Calculated properties

Crystal & Symmetry & Theory & Remark & Result \\
\hline
AgAuTi$_{2}$ & No. 51 & r2SCAN & - & main component V$_{zz}$ of the EFG tensor at Ag -6.87 ×10²¹ V/m²; Ag-site field-gradient asymmetry parameter 0.37 \\
CsCl-type CdY & - & r2SCAN & - & bare conduction-electron plasma energy E$_{p}$ 4.35 eV; lowest plasmon frequency 12.18 eV; solar-weighted absorptance of an optically thick sample 48 %; visible light transmittance of a 10 nm film 29 %; average interband ε₂ between 800 and 2500 nm 12 \\
PbC2O4 & P-1 & r2SCAN+rVV10 & - & number of electrons in occupied 2p states per O atom 4.7; DOS-weighted average of E − E$_{VBM}$ over occupied O 2p states -3.70 eV \\
Br$_{6}$CsNpRb$_{2}$ & No. 14 & r2SCAN+U & - & minimum Np–Br interatomic distance 2.90 Å; minimum Rb–Br interatomic distance 3.44 Å; minimum Cs–Br interatomic distance 3.49 Å \\
La4Fe & Fdd2 & r2SCAN & - & worst-axis resistivity scaling figure of merit ρ$_{0}$ × λ 42.4 ×10⁻¹⁶ Ω m²; spin polarization P of the electric current 28 % \\
Al$_{3}$CuSc$_{3}$ & No. 44 & r2SCAN & - & total magnetic moment per atom 0.11 μB per atom \\
Ga$_{2}$MnS$_{3}$Te & No. 1 & r2SCAN & - & effective hole mass along a direction tilted 13° from the c axis 0.95 m_e; hole effective mass at 24° from the normal to the ac plane 4.7 m_e; hole eff. mass (7° from bc-plane normal) 11 m_e \\
Ca3MgPd8 & R3m & r2SCAN & - & real part of the dielectric function at 633 nm -7.8; imaginary part of the dielectric function at 633 nm 14 \\
Zr3Rh & I-42m & r2SCAN & - & main component V$_{zz}$ of the EFG tensor at Rh 10.1 ×10²¹ V/m²; Rh-site field-gradient asymmetry parameter 0.75 \\
F$_{9}$SnTl$_{3}$Zn$_{2}$ & No. 164 & r2SCAN shifted to the HSE06 gap & - & refractive index extrapolated to infinite wavelength 1.87; electronic part of the relative permittivity (ε$_{el}$) 3.49; RI at 589 nm 1.92; zero-frequency electronic birefringence Δn(0) 0.012; birefringence (λ = 589 nm) 0.019; Abbe number (ν$_{d}$) 23 \\
KScS4 & P4/nbm & r2SCAN shifted to the HSE06 gap & - & index of refraction at 589 nm for light polarized perpendicular to the c-axis 2.83; n (E ∥ c, λ = 589 nm) 2.28 \\
V5Cr4Rh & P4/mmm & r2SCAN & - & mean Bader effective charge Q$_{B}$ of V 0.57 e; mean Bader effective charge Q$_{B}$ of Cr -0.41 e; mean Bader effective charge Q$_{B}$ of Rh -1.22 e \\
InMgPd & No. 107 & r2SCAN & - & volume-specific absorption cross-section σ$_{abs}$/V of a small sphere in H₂O (400–700 nm) 17 μm²/μm³; volume-specific absorption cross-section σ$_{abs}$/V of a small sphere in H₂O (700–1350 nm) 5.4 μm²/μm³ \\
Au$_{2}$CoInO$_{6}$ & No. 15 & r2SCAN+U & - & effective mass of electrons 2.20 m_e \\
HfMo2 & P63/mmc & r2SCAN & - & volume-specific absorption cross-section σ$_{abs}$/V of a small sphere in H₂O (400–700 nm) 9.6 μm²/μm³; volume-specific absorption cross-section σ$_{abs}$/V of a small sphere in H₂O (700–1350 nm) 2.7 μm²/μm³ \\
MoMn4Al & F-43m & r2SCAN & - & interband imaginary permittivity ε″ at 3 eV 21; interband imaginary permittivity ε″ at 5 eV 10 \\
GeLa$_{6}$Sb$_{2}$Se$_{3}$ & No. 12 & r2SCAN+rVV10 & - & average atomic basin volume of lanthanum from Bader analysis 24.0 Å³; average atomic basin volume of germanium from Bader analysis 37.4 Å³; average atomic basin volume of antimony from Bader analysis 42.2 Å³; average atomic basin volume of selenium from Bader analysis 35.0 Å³ \\
Bi$_{3}$O$_{12}$Ti$_{3}$Y & No. 7 & r2SCAN & - & splitting of the top two valence bands 0.00 eV \\
Ba$_{2}$Ge$_{2}$O$_{7}$Zn & No. 113 & r2SCAN & - & effective mass of electrons 0.40 m_e \\
C$_{24}$H$_{18}$BrCo$_{2}$KO$_{8}$ & No. 2 & r2SCAN+rVV10 shifted to the HSE06 gap & - & refractive index extrapolated to infinite wavelength 1.82; electronic part of the relative permittivity (ε$_{el}$) 3.33; RI at 589 nm 1.87; zero-frequency electronic birefringence Δn(0) 0.126; birefringence (λ = 589 nm) 0.183; Abbe number (ν$_{d}$) 22 \\
Ba2ErCu3O6 & P4/mmm & r2SCAN shifted to the HSE06 gap & 4f levels left out & theoretical onset–gap separation (E$_{onset}$ − E$_{gap}$) 0.68 eV; direct absorption onset at α = 10 μm⁻¹ 3.71 eV; optical absorption coefficient for vertical transitions at a wavelength of 589 nm 0.00 per μm; η$_{max}$ of an ideal 0.5 μm thick solar cell (direct transitions only) 2.4 % \\
K$_{2}$La$_{2}$PaSe$_{6}$ & No. 12 & r2SCAN+rVV10 & - & effective mass of electrons 3.80 m_e \\
C$_{9}$H$_{22}$ClNO$_{6}$ & No. 2 & r2SCAN+rVV10 & - & splitting of the top two valence bands 0.02 eV \\
CaGaGeIr$_{2}$ & No. 129 & r2SCAN & - & volume-specific absorption cross-section σ$_{abs}$/V of a small sphere in H₂O (400–700 nm) 18 μm²/μm³; volume-specific absorption cross-section σ$_{abs}$/V of a small sphere in H₂O (700–1350 nm) 5.1 μm²/μm³ \\
BaCuP$_{2}$Pd & No. 119 & r2SCAN & - & lightness in the CIE L*a*b* color space 70; CIELAB a* 0.00; b* value -2; chroma C* 2 \\
Fe$_{3}$MnTi$_{2}$ & No. 194 & r2SCAN & - & free-carrier plasma frequency 2.54 eV; RMS Fermi velocity 2.63 ×10⁵ m/s; resistivity–mean free path product (ρλ) 23.0 ×10⁻¹⁶ Ω m²; lowest free-carrier plasma energy 2.52 eV; largest intraband plasma frequency 2.59 eV; resistivity × MFP along the best axis 20.5 ×10⁻¹⁶ Ω m² \\
ClDyO$_{3}$Ti & No. 12 & r2SCAN & - & average atomic basin volume of dysprosium from Bader analysis 14.0 Å³; average atomic basin volume of titanium from Bader analysis 7.0 Å³; average atomic basin volume of oxygen from Bader analysis 13.7 Å³; average atomic basin volume of chlorine from Bader analysis 27.1 Å³ \\
Fe$_{3}$GeSn & No. 166 & r2SCAN & - & worst-axis resistivity scaling figure of merit ρ$_{0}$ × λ 18.5 ×10⁻¹⁶ Ω m²; spin polarization P of the electric current 63 % \\
InRhRuSc & No. 47 & r2SCAN & - & Sc-3d N(E$_{F}$) per eV per Sc atom 0.23; Ru-4d N(E$_{F}$) per eV per Ru atom 0.60; Rh-4d N(E$_{F}$) per eV per Rh atom 0.56; In-5s N(E$_{F}$) per eV per In atom 0.019; In-5p N(E$_{F}$) per eV per In atom 0.21 \\
LiNbO3-type FeScO3 & R3c & r2SCAN+U shifted to the HSE06 gap & - & index of refraction at 589 nm for light polarized perpendicular to the c-axis 2.27; n (E ∥ c, λ = 589 nm) 2.20 \\
La3Al2Sn4 & C2/m & r2SCAN & - & number of electrons in occupied 5d states per La atom 2.2; mean energy of the filled lanthanum 5d states measured from the Fermi level -2.30 eV; number of electrons in occupied 4f states per La atom 0.2; mean energy of the filled lanthanum 4f states measured from the Fermi level -1.47 eV; number of electrons in occupied 3p states per Al atom 2.1; mean energy of the filled aluminum 3p states measured from the Fermi level -3.24 eV \\
Sr2C2At & C2/c & r2SCAN+rVV10 & - & DOS at the Fermi level (SOC included) 0.52 per eV per atom \\